Computed values

When a bismuth substitutional on selenium (site 4 of 4) in InGa₃Se₄ in P3m1 (1 out of 16) is calculated with PBEsol+D3, the calculated width of the largest electronic gap close to EF is 0.323 eV and the calculated E_gap (HOMO-LUMO) is 0.000 eV.